hybrid DFT (HSE06) predicts that S on Si's site with added H near the interface of pseudomorphic Si0.75Ge0.25 on Si(001) (d_int = 3.3 Å (in Si0.75Ge0.25, from interface #1)) (remark: one site in one model; shallow levels aren't counted) has a stable charge with the Fermi level at the VBM of Si0.75Ge0.25 of 1 e and a stable charge with the Fermi level at the CBM of Si0.75Ge0.25 of 0.00 e.
LAK + defect scattering theory predicts that V_Au-H_i in gold (Fm-3m) has a residual resistivity in the dilute limit of 3.91 μΩ cm per at.%.
ωB97M-V/SMD//B3LYP-D4 with no outer waters predicts that [CoBr(H2O)5]²⁺ dissolved in water (singlet octahedral complex) (remark: a species may have a lower form) has an intrinsic atomic orbital charge on Co of 1.40 e, an intrinsic atomic orbital charge on the Br ligand of -0.49 e, a mean intrinsic atomic orbital charge per water ligand of 0.22 e and an intrinsic atomic orbital charge on the most positive H of 0.458 e.
r²SCAN-D4/SMD//B3LYP-D4 predicts that H2SO5-induced Ge–Ge bond oxidation in a GeH(OH)2-GeH3 cluster modeling elemental Ge under aqueous conditions (3 extra explicit H2O, preassociated etchant at 1 mol/L, multistep oxidation) (remark: this method missed its lab check) has a Gibbs energy of the reactant complex relative to the separated reactants (25 °C) of 7.7 kJ/mol, a Gibbs energy of the first transition state relative to the separated reactants (Ge-O forms, 25 °C) of 35.4 kJ/mol, a Gibbs energy of the first intermediate relative to the separated reactants (adduct, 25 °C) of 24.2 kJ/mol, a Gibbs energy of the second transition state relative to the separated reactants (H transfer, 25 °C) of 22.3 kJ/mol, a Gibbs energy of the second intermediate relative to the separated reactants (adduct, 25 °C) of 18.3 kJ/mol and a Gibbs energy of the third transition state relative to the separated reactants (2 Ge-O bonds form, Ge-Ge breaks and O-O breaks, 25 °C) of 47.3 kJ/mol.
HSE06 ΔSCF on r²SCAN geometries gives a Zn atom (with a share of the trapped electrons; neighbours O at 1.94, 1.95 and 2.03 Å; nearest metal In at 2.50 Å; 3.86 Å from the defect) at an O vacancy holding one H (charge -1; as H on metal; the missing O was bonded to 3 In and 1 Zn; nearest metals Zn at 1.7 Å, In at 1.9 Å, In at 2.7 Å, Zn at 3.1 Å and In at 3.2 Å) in amorphous InGaZnO_x (In/Ga/Zn molar ratio 5/1/6) (remark: not checked against measurements; a learned potential made the glass; metals trap two of the electrons, and in HSE06 such forms are almost never as stable as charge +1; without the cell's charged background, about 0.2 eV higher per unit of positive charge) a core-level Zn 2p binding-energy shift (relative to its element's mean in the defect-free film) of 0.08 eV.
RPBE//rev-vdW-DF2 gives scission of SiH3CH3* into CH3* and SiH3* on Si-terminated WSi2 (112) in its tetragonal form, precovered with 12.9 O atoms per nm² (slab area 1.24 × 10⁻¹⁴ cm² per cell) (remark: not checked against measurements; the surface itself rearranges; may include a further rebuilding of the surface) a reaction energy (each species adsorbed separately) of 0.45 eV.
DFT (r2SCAN) predicts that (100) cleavage of ruthenia (P42/mnm) (rutile form, two oxygen-terminated surfaces, layer spacing at the cut 0.50 Å before cleavage) has a density of broken bonds of 14.4 per nm² and a longitudinal elastic stiffness along the plane's normal of 325 GPa.
collision-limit rate theory on r²SCAN-D4//ωB97X-D3(BJ) gives the gas-phase ligand exchange ScCp2Cl + Al(CH3)3 → Sc(CH3)Cp2 + Al(CH3)2Cl (remark: not checked against measurements; no saddle was found, and the real rate may be far lower) a log10 of an upper bound on the rate constant in cm³ molecule⁻¹ s⁻¹ (100 °C, high-pressure limit) of -18.2, a log10 of an upper bound on the rate constant in cm³ molecule⁻¹ s⁻¹ (200 °C, high-pressure limit) of -16.2, a log10 of an upper bound on the rate constant in cm³ molecule⁻¹ s⁻¹ (300 °C, high-pressure limit) of -14.9 and a log10 of an upper bound on the rate constant in cm³ molecule⁻¹ s⁻¹ (400 °C, high-pressure limit) of -14.0.